Calculated properties

r²SCAN predicts that C3GeSi2 (010) (space group No. 36) has an ionisation energy of 5.54 eV.
r²SCAN predicts that InN2Re (space group No. 74) has a mean atomic volume of 19.4 Å^3/atom.